First-principles data

- dehydrated amorphous SiO$_2$ with strained, exposed Si sites and 1.4 free OH/nm², Cl atom (bonded to Al, and to Si of the surface) of intact adsorbed AlMe2Cl, coverage 0.69 per nm²: r2SCAN ΔSCF on r2SCAN+rVV10 geometries (remark: its lab check passed, but had no case like this; one small patch, and a learned potential made the glass; the surface is metastable, as it has a lower form; at best metastable, as a reacted form is lower) Cl 2p3/2 core-electron binding energy (CEBE) from the adsorbate-free substrate's vacuum level on a scale anchored to one measured line 206.45 eV
- p(2×2) asymmetric-dimer reconstruction of clean Si(100), Cl atom (in ClH2Si; bonded to Si) of reacted SiH2Cl2 (split into ClH2Si (on Si) and Cl (on Si)), coverage 0.85 per nm²: HSE06 ΔSCF on r2SCAN+rVV10 geometries (remark: its lab check passed, but had no case like this; other products may be lower) Cl 2p3/2 core-electron binding energy (CEBE) from the adsorbate-free substrate's vacuum level on a scale anchored to one measured line 204.60 eV
- bare (110) face of RuAl, Cl atom (in Cl3Nb; bonded to Nb, and to Ru of the surface) of reacted NbCl5 (split into Cl3Nb (on Al and Ru) and 2 × Cl (on Al and Ru)), coverage 1.00 per nm²: PBEsol ΔSCF on r2SCAN+rVV10 geometries (remark: its lab check passed, but had no case like this; other products may be lower) BE(Cl 2p3/2) relative to the Fermi edge with single-line experimental calibration 198.84 eV
- amorphous Al2O3 with 7.2 OH per nm², Cl atom (bonded to Ta; accepting an H bond from O; one of 4 alike) of intact adsorbed TaCl5, coverage 0.90 per nm²: r2SCAN ΔSCF on r2SCAN+rVV10 geometries (remark: its lab check passed, but had no case like this; one small patch, and a learned potential made the glass; the surface is metastable, as it has a lower form; a bond of the surface opens) Cl 2p3/2 core-electron binding energy (CEBE) from the adsorbate-free substrate's vacuum level on a scale anchored to one measured line 203.28 eV
- pristine Mo(110), Cl atom (bonded to Ta, and to Mo of the surface; one of 2 alike) of intact adsorbed TaCl5, coverage 0.89 per nm²: RPBE ΔSCF on r2SCAN+rVV10 geometries (remark: its lab check passed, but had no case like this; at best metastable, as a reacted form is lower) BE(Cl 2p3/2) relative to the Fermi edge with single-line experimental calibration 198.91 eV
- bare Ru(0001), Cl atom (bonded to 3 Ru of the surface; one of 3 alike) of reacted PCl3 (split into P (on Ru) and 3 × Cl (on Ru)), coverage 0.99 per nm²: RPBE ΔSCF on r2SCAN+rVV10 geometries (remark: its lab check passed, but had no case like this; other products may be lower) BE(Cl 2p3/2) relative to the Fermi edge with single-line experimental calibration 198.87 eV
- bare Ir(111), Cl atom (bonded to 3 Ir of the surface) of reacted SiHCl3 (split into Cl2Si (on Ir), H (on Ir) and Cl (on Ir)), coverage 0.98 per nm²: r2SCAN ΔSCF on r2SCAN+rVV10 geometries (remark: its lab check passed, but had no case like this; other products may be lower) BE(Cl 2p3/2) relative to the Fermi edge with single-line experimental calibration 198.77 eV
- bare, unpassivated ($\bar{1}$11) surface of the monoclinic polymorph of HfO$_2$, Cl atom (bonded to Hf of the surface) of the adsorbed product of the step HfCl4 → HfCl3* + Cl*, coverage 0.76 per nm²: HSE06 ΔSCF on r2SCAN+rVV10 geometries (remark: its lab check passed, but had no case like this; the product may have lower forms) Cl 2p3/2 core-electron binding energy (CEBE) from the adsorbate-free substrate's vacuum level on a scale anchored to one measured line 202.57 eV